AlF* on Mo(111) | detailed balance with unit sticking on r2SCAN+rVV10//rev-vdW-DF2 (remark: the same calculation in rev-vdW-DF2 missed its lab check on binding energies) | log10 of the desorption rate constant in s⁻¹ at 200 °C: -22.8 | log10 of the desorption rate constant in s⁻¹ at 300 °C: -16.0 | log10 of the desorption rate constant in s⁻¹ at 400 °C: -11.3